First-principles data

Compound & Symmetry & Case & Functional & Remark & Result \\
\hline
amorphous multicomponent oxide with In, Ga and Zn cations in a mole ratio of 1:1:2 & - & O atom (bonded to 1 Ga and 2 Zn; 3.97 Å from the defect) at interstitial H (charge +1; as a hydroxyl; nearest metals Zn at 2.4 Å, Zn at 2.6 Å, Ga at 2.6 Å, In at 2.8 Å and Ga at 2.8 Å) & LAK on r2SCAN geometries & such values missed their lab check; a learned potential made the glass & ¹⁷O quadrupole coupling C_Q (eQV_zz/h) 3.93 MHz \\
transition state for gas-phase ligand exchange between MoF$_{5}$ and BCl$_{3}$ to give MoClF$_{4}$ and BCl$_{2}$F & - & S = 1/2 pathway & ωB97X-D3(BJ) & - & length of the Mo-F bond being cleaved 1.93 Å; Mayer bond order of the breaking Mo–F bond 0.68; length of the B-Cl bond being cleaved 1.83 Å; Mayer bond order of the breaking B–Cl bond 0.97; length of the forming Mo–Cl bond 2.64 Å; Mayer bond order of the forming Mo-Cl bond 0.46 \\
cubic strontium titanate & Pm$\bar{3}$m & Sr-site Mo & HSE06 hybrid DFT & less sure for a partly filled d or f shell; the host's gap is unsure & (+/2+) CTL above the VBM 2.81 eV; (+/2+) CTL below the CBM 0.52 eV \\
bare, unpassivated amorphous Al$_{2}$O$_{3}$ & - & surface Al atom (bonded to 3 O, and to Cl of the adsorbate; 0.3 Å below the adsorbate-free surface's top heavy atom) beside intact adsorbed SiH2Cl2, surface coverage 0.90 nm⁻² & r2SCAN on r2SCAN+rVV10 geometries & one small patch, and a learned potential made the glass; at best metastable, as a reacted form is lower & Q$_{Bader}$ of Al (ground state) 2.45 e; Bader charge on Al in the core-hole state, including the charge of the hole 2.86 e \\
Si0.5Ge0.5(100)-(2×1), with one H on each dimer atom, then modified (added O: 3.3 per nm²) & - & recoil ejection of SiHO from the surface, kick along the outward normal to the group SiHO as a whole with ligands that it shared with its neighbours, which has 1 Si-Ge, 1 Si-O and 1 O-Si bonds to the surface and whose Si lies 1.36 Å below the highest atom, 1.22 nm² cell at 0 K, one trajectory after a recoil of 11.79 eV & r2SCAN molecular dynamics & - & surface-normal KE of SiHO at 7.86 fs 9.03 eV; surface-normal KE of SiHO at 16.75 fs 5.57 eV; surface-normal KE of SiHO at 28.75 fs 3.17 eV; surface-normal KE of SiHO at 43.75 fs 1.94 eV; surface-normal KE of SiHO at 63.25 fs 1.15 eV; surface-normal KE of SiHO at 88.75 fs 0.75 eV \\
polar orthorhombic (Pca21) HfO$_{2}$ with Mg on 6.25% of the cation sites and Mo on 6.25% of the cation sites & - & σ = 0, single SQS configuration, Hf$_{28}$Mg$_{2}$Mo$_{2}$O$_{64}$ & r2SCAN+rVV10 & - & effective coordination number of O 3.3; d$_{mean}$(O), bond length 2.107 Å \\
reaction dmbd* → CH3C(CH)C(CH2)CH3* + H* on Al/Ru-terminated RuAl(110) & - & dmbd: 2,3-dimethylbutadiene & harmonic transition-state theory on r2SCAN+rVV10//rev-vdW-DF2 & the same calculation in rev-vdW-DF2 missed its lab check on barriers; the slab's lower magnetic state isn't used & log10 k$_{fwd}$ (s⁻¹) at 200 °C 11.8; log10 k$_{fwd}$ (s⁻¹) at 300 °C 12.0; log10 k$_{fwd}$ (s⁻¹) at 400 °C 12.2; log10 of the site-normalized backward rate constant in s⁻¹ at unit coverages, 300 °C 7.7; log10 γ at 300 °C, γ = reaction probability per gas-surface collision 0.0 \\
substitutional Cl at the O site in a-InGaZnO with In:Ga:Zn = 1:1:4 & - & oxygen position formerly bound to one gallium (1.82 Å) and two zinc atoms (1.90, 1.94 Å) & DD-PBE0 & a learned potential made the glass; not checked against measurements; one site in one model & Fermi level, counted upwards from the conduction band minimum, at which the ion takes two electrons and parts into a neutral O vacancy and a distant ion (charge +1) 0.19 eV \\
Ge(100)-(2×1):H with one H bonded to each Ge of every dimer & - & band of the antisymmetric N-C stretch of CH3 bonded to N (3 modes per cell) at the reacting site after the step Ge-H* + Hf(NMe2)4 → Ge-Hf(NMe2)3* + HNMe2, 1.3 nm² supercell & rev-vdW-DF2 & the product may have lower forms & average length of the bonds undergoing the stretching vibration 1.453 Å \\
amorphous multicomponent oxide with In, Ga and Zn cations in a mole ratio of 1:2:1 & - & O atom (bonded to 1 In, 1 Ga and 2 Zn at 1.92 to 2.19 Å), undefected host, quenched structure no. 6 & r2SCAN with semicore states & such values missed their lab check; a learned potential made the glass & ¹⁷O quadrupole coupling C_Q (eQV_zz/h) -1.88 MHz \\
slab of Si(110) whose top-layer atoms are each capped with one H & - & etch step (*Si)(*SiH)SiBr2 + HBr(g) → (*SiH)SiBr3 + *SiH (HBr breaking the Si-Si back bond; once the site has reacted with 1 HBr), 1.25 nm² supercell & HSE06-D3(BJ)//r2SCAN+rVV10 with a ωB97M-V cluster correction & r2SCAN+rVV10 missed its lab check on barriers; a lower path may exist & activation barrier relative to the adsorbed reactants 2.04 eV; E$_{TS}$ (relative to separated reactants) 1.79 eV; ΔE‡_rev 3.97 eV \\
all-amorphous Al$_{2}$O$_{3}$-on-InGaZnO$_{4}$ stack & - & O atom (bonded to 3 In at 2.06 to 2.19 Å and 1 Zn at 2.13 Å; 3.3 Å from the defect's centre; 5.1 Å into the amorphous InGaZnO4 from the interface) at an O vacancy with added N (charge -1; 2.5 Å into the amorphous InGaZnO4 from the interface) in a stack & HSE06 ΔSCF & atoms' shifts narrowly missed their lab check; one small model of the interface; includes a wider rearrangement of the stack & ΔE$_{B}$(O 1s) relative to the same atom in the defect-free system 0.04 eV \\
TiO$_{2}$:Bi,Ta (rutile, 1 Bi_Ti + 1 Ta_Ti in 16 f.u.) & - & lowest-energy configuration found, relaxed to zero stress, space group P1, parent rutile axes with a ≤ b & r2SCAN+rVV10 & not checked against measurements; the rutile cell can't hold a distortion that may lower it; functionals disagree on how polar it is; undoped rutile TiO2 comes out much too soft; includes local shifts around the defects & polar displacement parallel to a averaged over titanium sites 0.020 Å; average Ti polar off-centering along b 0.020 Å; mean polar off-centring of titanium along the c axis 0.017 Å \\
reaction Rh(EtCp)* + O* → Rh* + cyclo[C(CH2CH3)CH(O)CHCHCH]* on Rh(100) & - & - & rev-vdW-DF2 & this method missed its lab check; the saddle is only one stage's, and another may be higher; DFT didn't follow the whole path & activation energy E$_{a}$ (reference: reactants adsorbed separately) 1.79 eV \\
rutile tin dioxide & - & complex formed by Sn-site In and a H interstitial, charge +1, spin 1/2, about C1 symmetry, nucleus: Sn with 6 O at 2.00 to 2.17 Å, 2.17 Å from the atom with the most spin & HSE06 hybrid DFT & the isotropic part lacks core polarization & principal ¹¹⁹Sn hyperfine coupling constant of smallest magnitude 103 MHz; intermediate-magnitude principal value of the ¹¹⁹Sn hyperfine tensor 107 MHz; largest-magnitude principal value of the ¹¹⁹Sn hyperfine tensor 119 MHz \\
cubic Ni (nickel) & Fm$\bar{3}$m & substitutional Si on the Ni site at the 1/2⟨110⟩ edge dislocation, 1/2⟨110⟩(111) slip system, dislocation line along ⟨112⟩, one defect every 8.7 Å along the dislocation & r2SCAN on RPBE geometries & this method missed its lab check & dislocation binding energy E$_{b}$ (E$_{b}$ > 0 means attraction) 0.17 eV \\
gaseous GaBr3 & - & name: gallium tribromide & binary-encounter-Bethe (BEB) theory on G0W0 levels//ωB97X-D3(BJ) & not checked against measurements & total electron-impact ionization cross section Q$_{ion}$(12 eV) 0.469 Å²; total electron-impact ionization cross section Q$_{ion}$(15 eV) 3.05 Å²; total electron-impact ionization cross section Q$_{ion}$(20 eV) 6.96 Å²; total electron-impact ionization cross section Q$_{ion}$(30 eV) 11.5 Å²; total electron-impact ionization cross section Q$_{ion}$(50 eV) 14.6 Å²; total electron-impact ionization cross section Q$_{ion}$(70 eV) 14.9 Å² \\
trigonal Ni$_{2}$Al$_{3}$ & P$\bar{3}$m1 & vacancy-mediated migration of Nb, Ni sublattice, paired with V_Ni, rich limits at the elemental references or the onset of spontaneous vacancy formation, other compounds not considered & RPBE on r2SCAN geometries & the same calculation in r2SCAN missed its lab check; may not be converged with the cell's size; an upper bound; diffusion in real samples may be far faster & E$_{a}$ for diffusion, equilibrium c$_{v}$, Ni-rich 2.73 eV; E$_{a}$ for diffusion, equilibrium c$_{v}$, Al-rich 1.24 eV \\
h-BN & P63/mmc & Mg on B's site next to a vacancy of N, at the measured lattice, charge +1, spin 1/2, about Cs symmetry, nucleus: B with 3 N at 1.42 to 1.47 Å, 1.42 Å from the atom with the most spin, mean of 2 alike & HSE06 hybrid DFT & - & C$_{Q}$(¹¹B) 3.64 MHz; η$_{EFG}$ 0.05; atomic spin population (Voronoi partitioning) 0.013 electrons; net s-electron spin within the atom's projector augmented-wave sphere 0.001 electrons; N$_{p}$↑ − N$_{p}$↓ in the atom's PAW sphere 0.006 electrons \\
SiHI$_{2}$CH$_{3}$ + Al(CH$_{3}$)$_{3}$ → SiI$_{2}$(CH$_{3}$)$_{2}$ + AlH(CH$_{3}$)$_{2}$ (gas-phase ligand exchange) & - & - & transition-state theory with Eckart tunneling on ωB97M-V//ωB97X-D3(BJ) & not checked against measurements & log10 of the high-pressure-limit rate constant (cm³ molecule⁻¹ s⁻¹) at 100 °C -27.9; log10 of the high-pressure-limit rate constant (cm³ molecule⁻¹ s⁻¹) at 200 °C -25.4; log10 of the high-pressure-limit rate constant (cm³ molecule⁻¹ s⁻¹) at 300 °C -23.7; log10 of the high-pressure-limit rate constant (cm³ molecule⁻¹ s⁻¹) at 400 °C -22.5 \\
cubic Y2O3 & Ia-3 & F on O's site next to Zr on Y's site, charge +1, spin 1/2, on the Y site with 6 O at a mean 2.28 Å, about C1 symmetry, nucleus: Y with 6 O at 2.24 to 2.33 Å, 3.62 Å from the atom with the most spin & r2SCAN on HSE06 geometries & - & atomic spin population (Voronoi partitioning) 0.065 electrons \\
hydroxylated TiO$_{2}$ (anatase) (001), 4.7 terminal OH/nm^2 & - & reaction O-H* + O-Ti(OiPr)3* → (O)2Ti(OiPr)2* + iPrOH (later ligand exchange; following O-H* + Ti(OiPr)4 → O-Ti(OiPr)3* + iPrOH; the grafted Ti is bonded to one O and one OH of the surface), surface cell area 1.28 nm² & ωB97M-V//r2SCAN+rVV10 & r2SCAN+rVV10 missed its lab check on barriers; the path ends above the lowest product, and the step's own rise may be far lower & ΔE‡_overall, largest rise from any state to a subsequent one, desorption step included 1.49 eV \\
aq. reaction producing SeBr(GeH$_{3}$) + GeH$_{2}$Br(OH) from Br$_{2}$ + Se(GeH$_{3}$)(GeH$_{2}$OH) & - & purely implicit solvation in pure water, undissociated molecules at 1 M & ωB97M-V/SMD//B3LYP-D4 & checked against only a few measurements & reaction free energy at 25 °C -102.0 kJ/mol; reaction electronic energy -97.3 kJ/mol \\
ZnTe & F-43m & Ge on Zn's site, net spin 0 μB at charge +2 and 1 μB at charge +1 & HISS & from an extrapolated curve; such barriers missed their lab check, and real ones can be far lower & electron capture barrier E$_{b}$ (classical, CCD, initial charge state q = +2) 1.91 eV \\